We ran optB88-vdW on InMnI<sub>3</sub> (110) [C2/m] (film 8.5 angstroms in thickness) (remark: not the ground state) and found that its highest spin magnetic moment among all atomic sites is 4.385 μB.
When the point defect Li<sub>i</sub><sup>0</sup> in RbGeSbBr<sub>6</sub> [P312] (calculated in a cell of 27 atoms) is calculated with AM05 (remark: doubtful: the cell's symmetry or starting geometry may have kept it from a lower structure), the highest spin magnetic moment among all atomic sites is 0.290 μB.